- Co2AgAl4 (space group R-3m), (11-20) surface plane, 4.2 Å film: DFT (PBEsol) DOS near EF (about ±0.2 eV) 0.875 states/eV per atom, spin polarization around the Fermi energy -24.49 %, largest on-site spin moment 1.352 μ_B
- Ba2ZnAl2 (space group Immm): hybrid DFT (HSE06) DOS near EF (about ±0.2 eV) 0.713 states/eV per atom